Task: estimate the r2SCAN result for a neutral C vacancy in TiTa2AlC2 (space group P63/mmc) (48-atom cell).
Answer: mean outward displacement of first-shell atoms from the defect site 0.054 Å and largest displacement magnitude among host-lattice atoms 0.082 Å

Task: estimate the PBEsol result for a neutral vacant O site (Va_O) (site 1 of 2) in Cr2 O8 Sr1 Y1 (space group I-4m2) (36-atom simulation cell).
Answer: mean outward displacement of first-shell atoms from the defect site 0.384 Å and largest displacement magnitude among host-lattice atoms 0.385 Å

Q: What does r2SCAN give for a neutral vacant Cu site (Va_Cu) (site 1 of 2) in Au1 Cu3 (space group I4/mmm) (32-atom simulation cell)?
A: The mean outward displacement of first-shell atoms from the defect site is -0.020 Å and the largest displacement magnitude among host-lattice atoms is 0.073 Å.

Q: What does PBEsol give for a neutral N vacancy (next to 5 Cr and 1 Ta) in Ta2NbCr5N4 (space group P4mm) (48-atom cell) (remark: doubtful)?
A: The mean outward displacement of first-shell atoms from the defect site is -0.007 Å and the largest displacement magnitude among host-lattice atoms is 0.145 Å.

Q: What does r2SCAN give for neutral antisite Pt on the Ge sublattice (Pt_Ge) in Ge1 Ni1 Pt5 Si2 (space group C2) (36-atom simulation cell)?
A: The mean outward displacement of first-shell atoms from the defect site is 0.069 Å and the largest displacement magnitude among host-lattice atoms is 0.100 Å.

Q: What does r2SCAN give for a neutral P vacancy in CaPt3P (space group Pm) (30-atom cell)?
A: The mean outward displacement of first-shell atoms from the defect site is -0.102 Å and the largest displacement magnitude among host-lattice atoms is 0.138 Å.

Q: What does HSE06 give for a neutral vacant O site (Va_O) (site 2 of 3) in O5 Y2 Zr1 (space group C2/c) (32-atom simulation cell)?
A: The mean outward displacement of first-shell atoms from the defect site is 0.017 Å and the largest displacement magnitude among host-lattice atoms is 0.044 Å.

Q: What does r2SCAN give for a neutral vacant Ga site (Va_Ga) (site 7 of 8) in As4 Ga8 P1 Sb3 (space group R3m) (48-atom simulation cell)?
A: The mean outward displacement of first-shell atoms from the defect site is 0.006 Å and the largest displacement magnitude among host-lattice atoms is 0.175 Å.

Q: What does r2SCAN give for a neutral vacant Ag site (Va_Ag) (site 1 of 5) in Ag12 Ga1 Sn3 (space group P4/mmm) (32-atom simulation cell)?
A: The mean outward displacement of first-shell atoms from the defect site is -0.064 Å and the largest displacement magnitude among host-lattice atoms is 0.103 Å.

Task: estimate the r2SCAN result for a neutral vacant Sb site (Va_Sb) (site 3 of 3) in As3 Ga5 In1 Sb3 (space group Pmm2) (24-atom simulation cell).
Answer: mean outward displacement of first-shell atoms from the defect site -0.271 Å and largest displacement magnitude among host-lattice atoms 1.096 Å

Q: What does r²SCAN+D3(BJ) give for neutral antisite S on the At sublattice (S_At) in At1 Bi1 S1 (space group P2_1/m) (24-atom simulation cell)?
A: The mean outward displacement of first-shell atoms from the defect site is -0.183 Å and the largest displacement magnitude among host-lattice atoms is 0.214 Å.

Q: What does r2SCAN give for a neutral vacant N site (Va_N) (site 1 of 4) in In3 N8 Sc5 (space group Pmmm) (32-atom simulation cell)?
A: The mean outward displacement of first-shell atoms from the defect site is 0.004 Å and the largest displacement magnitude among host-lattice atoms is 0.118 Å.

Q: What does HSE06 give for neutral antisite Ta on the Nb sublattice (Ta_Nb) (site 3 of 3) in Nb3 O10 Ta1 (space group P1) (28-atom simulation cell)?
A: The mean outward displacement of first-shell atoms from the defect site is -0.001 Å and the largest displacement magnitude among host-lattice atoms is 0.022 Å.

Task: estimate the r2SCAN result for a neutral vacant Te site (Va_Te) in Mg1 Te1 (space group P4_2/mnm) (32-atom simulation cell).
Answer: mean outward displacement of first-shell atoms from the defect site -0.354 Å and largest displacement magnitude among host-lattice atoms 0.420 Å

Q: What does r2SCAN give for a neutral vacant Ga site (Va_Ga) (next to 3 Se and 1 Te) in Cu3 Ga3 Se2 Te4 (space group Cc) (24-atom simulation cell)?
A: The mean outward displacement of first-shell atoms from the defect site is -0.022 Å and the largest displacement magnitude among host-lattice atoms is 0.171 Å.

Q: What does r2SCAN give for a neutral vacant Ru site (Va_Ru) in Cu1 Ru4 Ti5 (space group P4/m) (30-atom simulation cell)?
A: The mean outward displacement of first-shell atoms from the defect site is -0.057 Å and the largest displacement magnitude among host-lattice atoms is 0.085 Å.

Q: What does r2SCAN give for a neutral Ni vacancy (6-fold site) in ScNiAl (space group P31m) (27-atom cell)?
A: The mean outward displacement of first-shell atoms from the defect site is -0.189 Å and the largest displacement magnitude among host-lattice atoms is 0.254 Å.

Q: What does r2SCAN give for a neutral Au-on-K antisite in RbKAuP (space group Ama2) (32-atom cell)?
A: The mean outward displacement of first-shell atoms from the defect site is -0.075 Å and the largest displacement magnitude among host-lattice atoms is 0.798 Å.

Task: estimate the HSE06 result for a neutral vacant W site (Va_W) (4-fold site) in Ag1 O8 W2 Y1 (space group C2/m) (24-atom simulation cell).
Answer: mean outward displacement of first-shell atoms from the defect site 0.365 Å and largest displacement magnitude among host-lattice atoms 0.584 Å

Task: estimate the r²SCAN+D3(BJ) result for a neutral vacant Sb site (Va_Sb) (site 2 of 3) in As1 Sb3 Te3 (space group C2/m) (42-atom simulation cell).
Answer: mean outward displacement of first-shell atoms from the defect site -0.070 Å and largest displacement magnitude among host-lattice atoms 0.230 Å

Q: What does r2SCAN give for neutral antisite Ag on the Cu sublattice (Ag_Cu) in Ag4 Cu1 (space group I4/mmm) (25-atom simulation cell)?
A: The mean outward displacement of first-shell atoms from the defect site is 0.050 Å and the largest displacement magnitude among host-lattice atoms is 0.072 Å.

Task: estimate the r2SCAN result for a neutral vacant Pt site (Va_Pt) (site 4 of 5) in Ag1 Pt12 Zn3 (space group P4/mmm) (32-atom simulation cell).
Answer: mean outward displacement of first-shell atoms from the defect site -0.045 Å and largest displacement magnitude among host-lattice atoms 0.152 Å

Task: estimate the r2SCAN result for a neutral Mg-on-Ag antisite (site 4 of 5) in Mg3Ag12Al (space group P4/mmm) (32-atom cell).
Answer: mean outward displacement of first-shell atoms from the defect site 0.028 Å and largest displacement magnitude among host-lattice atoms 0.111 Å

Q: What does r2SCAN give for a neutral vacant C site (Va_C) (site 4 of 5) in C5 Nb1 Si4 (space group R3m) (40-atom simulation cell)?
A: The mean outward displacement of first-shell atoms from the defect site is -0.004 Å and the largest displacement magnitude among host-lattice atoms is 0.244 Å.

Q: What does HSE06 give for neutral antisite S on the Ge sublattice (S_Ge) in Ge1 Li2 Mg1 S4 (space group I-4) (32-atom simulation cell)?
A: The mean outward displacement of first-shell atoms from the defect site is 0.055 Å and the largest displacement magnitude among host-lattice atoms is 0.059 Å.

Q: What does r2SCAN give for a neutral vacant Cu site (Va_Cu) in Cu1 Ti3 (space group Pm-3n) (32-atom simulation cell)?
A: The mean outward displacement of first-shell atoms from the defect site is 0.044 Å and the largest displacement magnitude among host-lattice atoms is 0.044 Å.

Task: estimate the r2SCAN result for neutral antisite Zn on the Ag sublattice (Zn_Ag) (site 2 of 3) in Ag4 In1 Sr2 Zn3 (space group P-4m2) (30-atom simulation cell).
Answer: mean outward displacement of first-shell atoms from the defect site -0.076 Å and largest displacement magnitude among host-lattice atoms 0.085 Å

Q: What does r2SCAN give for neutral antisite Nb on the Ti sublattice (Nb_Ti) in Nb1 Ta5 Ti2 (space group I4/mmm) (32-atom simulation cell)?
A: The mean outward displacement of first-shell atoms from the defect site is -0.017 Å and the largest displacement magnitude among host-lattice atoms is 0.041 Å.

Task: estimate the r2SCAN result for a neutral vacant Cu site (Va_Cu) in A-site-ordered perovskite YFe4Cu3O12 (40-atom simulation cell) (remark: doubtful).
Answer: mean outward displacement of first-shell atoms from the defect site 0.167 Å and largest displacement magnitude among host-lattice atoms 0.170 Å

Task: estimate the PBEsol result for a neutral vacant Mn site (Va_Mn) (next to 2 Mn and 6 Sb) in Mn4 Sb3 Sn1 (space group P-6m2) (32-atom simulation cell).
Answer: mean outward displacement of first-shell atoms from the defect site -0.045 Å and largest displacement magnitude among host-lattice atoms 0.068 Å

Task: estimate the r2SCAN result for neutral antisite N on the C sublattice (N_C) in C1 N5 Nb1 Ti5 (space group P3m1) (48-atom simulation cell) (remark: doubtful: the cells may differ in a second way, such as a distortion that only some of them made, so their differences needn't come from the stated change).
Answer: mean outward displacement of first-shell atoms from the defect site 0.006 Å and largest displacement magnitude among host-lattice atoms 0.111 Å

Q: What does r2SCAN give for a neutral Ca vacancy (site 1 of 2) in Ca2SnBiO6 (space group R3) (30-atom cell)?
A: The mean outward displacement of first-shell atoms from the defect site is 0.242 Å and the largest displacement magnitude among host-lattice atoms is 0.488 Å.